Computed values

FeCo3 (P2/m) by DFT (PBE) (remark: doubtful: it includes the strain energy of another functional's geometry) → formation energy 0.05 eV atom⁻¹
Li2TaNbO6 (R-3) by MACE-MPA-0+D3(BJ) (machine-learned potential) → formation energy -2.78 eV atom⁻¹
Al5GaSe3S3, two-dimensional crystal by DFT (PBEsol) → formation energy -0.67 eV atom⁻¹
Hf6ZrTiN8 (Fm-3m) by DFT (PBE) → formation energy -1.75 eV atom⁻¹
NaBiS2 (R-3m) by MACE-MPA-0 (machine-learned potential) → formation energy -0.77 eV atom⁻¹
InGaO3 (R32) by DFT (PBEsol) → formation energy -1.76 eV atom⁻¹
In3P2As (I-4m2) by SevenNet-l3i5 (machine-learned potential) → formation energy -0.23 eV atom⁻¹
TiAl2 (Cmmm) by DFT-LDA → formation energy -0.46 eV atom⁻¹
NaBH4 (P42/nmc) by DFT (PBEsol) → formation energy -0.34 eV atom⁻¹ [measured: NaBH4 (Fm-3m): formation enthalpy -188.6 kJ/mol, or -0.3258 eV/atom (298 K)]
alpha-BeCl2 (Ibam) by rev-vdW-DF2 → formation energy -1.58 eV atom⁻¹ [measured: formation enthalpy -490.8 kJ/mol (orthorhombic, 298 K)]
Hg5Se2Te3 (Imm2) by DFT (PBE) → formation energy -0.17 eV atom⁻¹
In2ClI (C2/m) by PET-OMat-S (machine-learned potential) → formation energy -0.78 eV atom⁻¹
Y2Ga2AlInN6 (P1) by revPBE → formation energy -0.90 eV atom⁻¹
PbCd5Se5Te (Cm) by DFT (PBE) → formation energy -0.55 eV atom⁻¹
HfZrO4 (Cmmm) by DFT (PBE) → formation energy -3.49 eV atom⁻¹
CsCl-type MgLa by DFT (r2SCAN) (remark: doubtful: it includes the strain energy of another functional's geometry) → formation energy -0.13 eV atom⁻¹ [measured: formation enthalpy -4.3 kcal/mol (298 K)]
Cd3SeTe2 (I-4m2) by MACE-MPA-0 (machine-learned potential) → formation energy -0.53 eV atom⁻¹
GaBP2 (P3m1) by PET-MAD-S 1.6 (machine-learned potential) → formation energy -0.23 eV atom⁻¹
KAlTe2 (I4/mcm) by PBE+D3 (remark: doubtful: it includes the strain energy of another functional's geometry) → formation energy -0.83 eV atom⁻¹
WTe2 (Pmn21) by DFT-LDA (remark: doubtful: it includes the strain energy of another functional's geometry) → formation energy -0.11 eV atom⁻¹ [measured: formation enthalpy -38 kJ/mol (single crystal, 298.15 K, fluorine combustion calorimetry)]
rutile WO2 by DFT (PBEsol) (remark: doubtful: it includes the strain energy of another functional's geometry) → formation energy -1.96 eV atom⁻¹ [measured: WO2 (P21/c): formation enthalpy -589.9 kJ/mol (298 K)]
awaruite (FeNi3) by SevenNet-0 (machine-learned potential) → formation energy -0.04 eV atom⁻¹
PtAuSn6Ge2 (P1) by PET-OMat-S (machine-learned potential) → formation energy -0.13 eV atom⁻¹
La2Y2ScAl3O12 (P-4) by DFT (PBEsol) → formation energy -3.45 eV atom⁻¹